Simulation summary

Within DFT-PBEsol, the (100) surface of γ-Nb4N3 (I4/mmm) (10.9 Å film) is found to have a work function of 3.29 eV.

hcp Ti(0001) surface (11.5 Å film) was studied in DFT-r2SCAN, where its work function equals 4.59 eV. In the lab, the (0001) surface of Ti (P63/mmc) shows a work function of 4.45 eV (hcp, (0001) face).

The (100) surface of PdNiSi2 (Pmn21) (10.2 Å film) was studied in DFT-PBE, where its work function equals 4.70 eV.

Within DFT-PBE, marcasite-type FeSe<sub>2</sub>(100) surface (Pnnm) (4.7 Å film) (remark: doubtful) is found to have a work function of 4.49 eV.

The (100) surface of TiNbO4 (Cmmm) (6.6 Å film) was studied in DFT-PBE, where its work function equals 4.71 eV.

Pt<sub>2</sub>CdSn(11-20) surface (P-6m2) (8.3 Å film) was studied in DFT-PBE, where its work function equals 4.53 eV.

Within DFT (LDA), CaMn<sub>2</sub>Ge<sub>2</sub>(100) surface (I4/mmm) (5.9 Å film) is found to have a work function of 3.72 eV.

C49 TiSi<sub>2</sub>(001) surface (5.4 Å film) was studied in DFT (LDA), where its work function equals 4.63 eV. Experiment gives TiSi2 (Fddd) a work function of 3.95 eV.